Formula; Space group; Case; Functional; Remark; Result
orthorhombic calcium niobium oxide (CaNb2O5); Pmmn; -; BEEF-vdW; doubtful: a missing or small moment may come from starting with too little spin, or none; calculated band-gap energy 0.0 eV
rhombohedral Rb-Mg-Zn-Bi compound RbMg2Zn2Bi3; R-3m; -; PET-MAD-S 1.6 (machine-learned potential); -; formation enthalpy -0.3 eV/atom
monoclinic Ag-In compound Ag7In3; C2/m; -; DFT (LDA); doubtful; DOS within ~0.2 eV of EF 0.265 states/eV per atom
monoclinic C6H4Br2O2Se; Pc; pressurized to 1.5 GPa; MS-B86bl; -; calculated minimum direct energy gap 3.246 eV
monoclinic Zr-Ni-Zn compound Zr3Ni4Zn2; C2/m; -; DFT-PBEsol; -; formation enthalpy -0.4 eV/atom
rhombohedral vanadium gallium oxide (VGaO3); R3c; -; DFT-PBEsol; -; average volume per atom 10 Å^3/atom
rhombohedral SnZn2SiO6; R3; -; vdW-DF; -; effective mass of electrons 0.22 m_0
orthorhombic Cs-Rb-Ag-Bi compound CsRbAgBi; Amm2; -; PET-MAD-S 1.6 (machine-learned potential); without LO-TO splitting; highest optical phonon frequency at Γ 163 1/cm
KNaZn3O4; Cm; +1.5% biaxial strain in the (001) plane; DFT-PBEsol; -; average volume per atom 14 Å^3/atom
tetragonal zirconium niobium antimonide (Zr2NbSb); P4/mmm; -; rSCAN; -; "DOS within ~0.2 eV of EF 0.564 states/eV per atom; mean Fermi speed 4.221 10⁵ m/s"
trigonal hafnium tantalum tin telluride (HfTaSnTe6); P3m1; -; r²SCAN+D3(BJ); -; DOS within ~0.2 eV of EF 0.419 states/eV per atom
hexagonal V-Pt compound VPt3; P63/mmc; -; DFT-PBEsol; -; incompressibility 277 GPa
ZnAl2O4 spinel; Fd-3m; +3.6% biaxial strain in the (111) plane; evGW0@PBEsol; -; calculated minimum direct energy gap 6.007 eV
B2 indium monotelluride; -; pressurized to 3 GPa; DFT-r2SCAN; -; "DOS within ~0.2 eV of EF 0.563 states/eV per atom; mean Fermi speed 7.687 10⁵ m/s"
monoclinic Sr-Au-Zn compound Sr2AuZn; P21/m; (001)-plane biaxial strain: +1.5%; DFT-r2SCAN; -; "a 6.390 angstrom; lattice constant b 4.589 angstrom; lattice constant c 8.921 angstrom; ρ 5.918 g/cm³; avg. NN distance rNN 2.991 angstrom; shortest bond length from Zn to its first coordination sphere 2.712 angstrom"
hexagonal La-Cu-Pb compound LaCuPb; P63mc; (10-10)-plane biaxial strain: +1.5%; vdW-DF2; -; DOS within ~0.2 eV of EF 0.249 states/eV per atom